PBEsol run on W4AlSe8 in F-43m finished: theoretical energy band gap = 0.00 eV
SCAN+rVV10 run on Ba3Hf2InO9 in P-3m1, no. 164, strontium atom occupying a barium lattice site (Sr_{Ba}) (site 1 of 2), substituted fraction x = 1/6 finished: electronic density of states near the Fermi level (within about 0.4 eV) = 0.715 states/eV per atom
PBEsol run on Sc2Ni6Si in P-3m1, no. 164 finished: electronic density of states near the Fermi level (within about 0.2 eV) = 0.551 states/eV per atom, G_Hill = 42.23 GPa, E_Hill = 117.1 GPa, C11 = 279.1 GPa, C12 = 110.4 GPa, C13 = 126.8 GPa
r2SCAN run on SnSi13 in I-4m2, no. 119, neutral native silicon interstitial (Si_{i}), 28-atom supercell finished: largest displacement magnitude among host-lattice atoms = 1.664 Å
MS-B86bl run on ordered Hf0.25Zr0.25Ti0.5N in P4mm, no. 99, (110) face, film thickness 4.4 Å finished: electronic density of states near the Fermi level (within about 0.2 eV) = 0.469 states/eV per atom
r2SCAN+rVV10 run on delafossite AgInO2, scandium atom occupying a silver lattice site (Sc_{Ag}), substituted fraction x = 1/7 finished: substitution energy = -2.51 eV
SevenNet-l3i5 (machine-learned potential) run on NbMo3Al4 in I4mm, no. 107 finished: polycrystalline transverse sound velocity = 2.574 km s⁻¹, ΘD (elastic) = 344.9 K
PBEsol run on V4WRu in P4/mmm, no. 123, (110) face, film thickness 8.4 Å finished: surface energy per unit area = 3.13 J/m^2